[HSE06] O vacancy with added N near the amorphous SiO2/amorphous InGaZnO4 interface (model 2), 1.7 Å into the amorphous SiO2 from interface 1 (remark: one site in one model): net magnetic moment (spin only) in charge state -1 = 0.00 μ_B, nearest-neighbour distance of the N atom (N–Si), q = -1 = 1.623 Å, intrinsic atomic orbital (IAO) partial charge of N in charge state -1 = -1.22 e
[HSE06] near-interface Si dangling bond with two Si neighbours and one O neighbour in La:HfO2/SiO2/Si(001), 0.4 Å into the Si from interface 4, the lower (001) face of Si against SiO2 (remark: one site in one model): net magnetic moment (spin only) in charge state -1 = 0.00 μ_B, nearest-neighbour distance of the Si atom (Si–O), q = -1 = 1.716 Å, intrinsic atomic orbital (IAO) partial charge of Si in charge state -1 = 0.23 e